zinc-blende InP (F-43m, cubic), P-site Ge, -1 charge state, excluding phonon scattering by free carriers by HSE06 (partly with r2SCAN force constants) + T-matrix and Boltzmann transport (remark: the same calculation in r2SCAN missed its lab check on dopants that give free carriers; the defect's scattering is probably a little low) => threshold defect concentration (lowering the lattice thermal conductivity at 300 K by 10%) 8.8e+18 cm⁻³, threshold defect concentration (lowering the lattice thermal conductivity at 300 K by 50%) 1.7e+20 cm⁻³
amorphous Ga2O3, O atom (bonded to 3 Ga; 3.96 Å from the defect) at interstitial H (charge +1; as a hydroxyl; nearest metals Ga at 2.4 Å, Ga at 2.5 Å, Ga at 3.0 Å, Ga at 3.3 Å and Ga at 3.4 Å) by HSE06 on r2SCAN geometries (remark: such values missed their lab check; a learned potential made the glass) => quadrupole coupling C_Q of ¹⁷O 5.61 MHz
MoP2 (Cmc21, orthorhombic) by r2SCAN+rVV10//rev-vdW-DF2 (remark: not checked against measurements) => harmonic free energy of formation at 200 °C (from solid Mo and black phosphorus) -0.552 eV/atom, harmonic free energy of formation at 300 °C (from solid Mo and black phosphorus) -0.546 eV/atom, harmonic free energy of formation at 400 °C (from solid Mo and black phosphorus) -0.540 eV/atom
Cu(111) (clean surface), reaction Mo(cht)(CO)3 → C10H7MoO3* + H* (by C-H scission; Mo(cht)(CO)3 = tricarbonyl(cycloheptatriene)molybdenum), 0.88 nm² of surface per supercell by r2SCAN+rVV10 (remark: this method missed its lab check on barriers; crowded by its periodic images; the adsorbed molecule has a nearly broken bond) => activation barrier (from the adsorbed state) 0.68 eV
gaseous Ru(cod)(CO)2, name: dicarbonyl(1,5-cyclooctadiene)ruthenium by PBE0-D3(BJ)//ωB97X-D3(BJ) (remark: not checked against measurements) => vertical ionization energy 7.40 eV, adiabatic ionization energy 6.33 eV, vertical electron affinity 0.82 eV, adiabatic electron affinity 1.16 eV, anion vertical detachment energy 1.57 eV
Al at the coincidence interface of Cu(001) with TiN(001), one solute atom per 0.83 nm², matched at 13:9 surface cells, rotated by 33.7°, TiN strained by 1.5% and 1.5% by r2SCAN (remark: not checked against measurements; an idealized interface, with no sites tried inside the TiN) => segregation energy from a substitutional site in bulk Cu (negative if bound) (most stable site) -0.21 eV
bare W(110), reaction HfCp(NMe2)3 → Hf(C5H5)(NMe2)2* + NMe2* (HfCp(NMe2)3 = (cyclopentadienyl)tris(dimethylamido)hafnium) at a full inhibitor layer of pyrrole (bound by pyrrole → C4H4N* + ½ H2; 4.7 per nm²), less one molecule per cell,, 1.48 nm² cell, gas at 10 Pa by transition-state theory on rev-vdW-DF2//r2SCAN+rVV10 (remark: not checked against measurements; from a constrained structure, not a true saddle; the inhibitors move aside, over an unknown barrier; with estimated vibrations) => log10 of the rate constant of the reaction from the adsorbed state in s⁻¹ (250 °C) -16.5
monoclinic HfO2, defect pair of Hf-site In and O-site N, charge +4, at a 3-fold site of O, C1 symmetry, local vibrational mode: the 2nd highest of 3, mainly a stretch of O-N by RPBE at r2SCAN's lattice (remark: its lab check passed, but had no case like this; the structure may be metastable in r2SCAN) => harmonic wavenumber 1122 cm-1
bare Cu(111) versus methylated amorphous SiO2 (a model of SiOCH), with 2.8 Si-CH3 and 1.4 OH per nm², initial uptake of (ethylcyclopentadienyl)(pyrrolyl)ruthenium after the inhibitor (dimethylamino)trimethylsilane (100 Pa; a layer with a one-molecule gap in each cell wherever it stays, which leaves SiOCH with none), gas-phase precursor at a pressure of 10 Pa by transition-state theory on r2SCAN+rVV10 (no better than guessing on published processes) (remark: this method missed its lab check on sticking probabilities; first steps on ideal surfaces, not a film's selectivity; one patch of a glass that a learned potential made; the limits are for a further step that takes 1 s or no time; the slab may have a lower form; this approach missed its lab check on selectivity; uptake on Cu(111) may be too high) => lower limit of log10 of the uptake rate on Cu(111) over that on SiOCH (250 °C) 8.4, upper limit of log10 of the uptake rate on Cu(111) over that on SiOCH (250 °C) 11.4
gas-phase dissociation CFCl2Br⁺ (in loosely held pieces) → CCl2Br + F⁺ by ωB97M-V//ωB97X-D3(BJ) (remark: not checked against measurements) => dissociation energy at 0 K 11.60 eV
aqueous-phase deprotonation reaction CH3N4⁺ → CH2N4 + H⁺, ligand, in any protonation state: tetrazolate by ωB97M-V/SMD//B3LYP-D4 with 12 explicit outer waters plus a DLPNO-CCSD(T) correction found without them (remark: the method's mean absolute error on like measurements is 1.0 log units) => pKa at 25 °C -2.3
wurtzite Al0.67Sc0.33N with In on 12.5% of the cation sites, stress-free, one quasi-random Al26Sc16In6N48 cell by PBEsol => static permittivity perpendicular to c (at fixed strain) 10.42, static permittivity along c (at fixed strain) 14.10
Mo(110)-(2×1)-O (θ = 1/2, 3-fold hollow sites), C atom (in CH3In; bonded to 3 H and In) of reacted InMe3 (split into CH3In (on Mo) and 2 × CH3 (on Mo)), adsorption density 0.89 nm⁻² by r2SCAN ΔSCF on r2SCAN+rVV10 geometries (remark: its lab check passed, but had no case like this; other products may be lower) => core-level C 1s binding energy (from the Fermi level, calibrated to one measured line) 284.05 eV
amorphous In-Ga oxide (In:Ga = 3:1), O atom (bonded to 1 In and 2 Ga; 3.22 Å from the defect) at an O vacancy holding one H (charge -1; as H on metal; the missing O was bonded to 3 In and 1 Ga; nearest metals Ga at 1.6 Å, In at 2.3 Å, In at 2.6 Å, In at 3.0 Å and In at 3.6 Å) by r2SCAN (remark: not checked against measurements; a learned potential made the glass; it may ionize in a larger cell; metals trap two of the electrons, and in HSE06 such forms are almost never as stable as charge +1; without the cell's charged background, about 0.2 eV higher per unit of positive charge; with the core hole its sign may differ) => initial-state O 1s binding-energy shift (relative to its element's mean in the defect-free film) 0.13 eV, initial-state O 1s binding-energy shift (relative to the same atom without the defect) 0.09 eV
low-density non-crystalline InGaZnO4 (mass density 4.75 g/cm³), O atom (neighbours Ga at 1.82 Å (which has 4 O), In at 2.10 Å (5 O), In at 2.13 Å (6 O)), quenched, defect-free, sample ID 2, 1 eV broadening applied, energy calibrant: measured ZnO peak by r2SCAN with half a core hole (remark: not checked against measurements; a learned potential made the glass) => peak cross-section of the O K-edge absorption (the only peak) 1.08 Mb
wurtzite InN, In-site Al, defect charge q = 0, orientation-averaged by r2SCAN + T-matrix and Boltzmann transport (remark: this method missed its lab check) => lattice thermal conductivity at 300 K (1e17 defects/cm³) 118 W/(m K), lattice thermal conductivity at 300 K (1e18 defects/cm³) 116 W/(m K), lattice thermal conductivity at 300 K (1e19 defects/cm³) 103 W/(m K), lattice thermal conductivity at 300 K (1e20 defects/cm³) 64.9 W/(m K), lattice thermal conductivity at 300 K (1e21 defects/cm³) 25.1 W/(m K)